First-principles data

Task: estimate the r2SCAN meta-GGA result for Ru2 Sc1 Ta1 (No. 225).
Answer: V/N 16 Å³/atom

Q: What does r2SCAN meta-GGA give for BaZrSi3O9 (P-6c2)?
A: The V/N is 14 Å³/atom.

Task: estimate the r2SCAN meta-GGA result for Ag4 Au5 Ga2 (No. 55).
Answer: V/N 17 Å³/atom

Q: What does r2SCAN meta-GGA give for Pt1 Sr3 Zn3 (No. 44)?
A: The V/N is 28 Å³/atom.

Task: estimate the r2SCAN+rVV10 result for Ca3MgTe4 (Cmmm).
Answer: V/N 30 Å³/atom

Q: What does r2SCAN+U+rVV10 give for Ca1 Co2 O4 (No. 88)?
A: The V/N is 11 Å³/atom.

Q: What does r2SCAN+rVV10 give for Bi2 Mg1 (No. 227)?
A: The V/N is 32 Å³/atom.

Task: estimate the r2SCAN meta-GGA result for Tl2MgCl4 (Cmce).
Answer: V/N 28 Å³/atom